compound	symmetry	case	theory	heat of formation [eV/atom]
SrCaAu2Bi2	P3m1	2 + 2 superlattice	SevenNet-0 (machine-learned potential)	-0.72
antiperovskite Sr3SnO	Pm-3m	-	MACE-MPA-0 (machine-learned potential)	-1.57